Computed values

| crystal | symmetry | case | method | remark | result |
|---|---|---|---|---|---|
| tetragonal Cs3CoBr5 | I4/mcm, No. 140 | - | DFT-HSE06 | - | largest local spin magnetic moment μ_spin 2.617 Bohr magnetons |
| tetragonal CaRuO2Se | P4/mmm, No. 123 | under an applied pressure of 15 GPa | DFT-PBE | doubtful | largest local spin magnetic moment μ_spin 0.265 Bohr magnetons |
| YZrCo6 | R3m | - | DFT-PBE | - | largest local spin magnetic moment μ_spin 1.300 Bohr magnetons |
| hexagonal Li2MnV3O8 | P63mc, No. 186 | [1-100]–[0001] shear strain: +3% | DFT-PBE | - | largest local spin magnetic moment μ_spin 3.610 Bohr magnetons; E_strained − E_unstrained 0.568 meV/atom; shear stress τ 0.612 GPa |
| trigonal CrNiAs8 | P-31c, No. 163 | - | DFT-PBE | - | largest local spin magnetic moment μ_spin 2.050 Bohr magnetons |
| CoCl2 | - | atomically thin sheet, +0.5% in-plane uniaxial strain perpendicular to the shortest lattice vector | HSEsol | - | largest local spin magnetic moment μ_spin 2.670 Bohr magnetons |
| rhombohedral RbV3O6F | R-3, No. 148 | - | PBE+U | - | largest local spin magnetic moment μ_spin 1.100 Bohr magnetons |
| orthorhombic TlCrF5 | Pmn21, No. 31 | - | DFT-r2SCAN | - | largest local spin magnetic moment μ_spin 2.880 Bohr magnetons |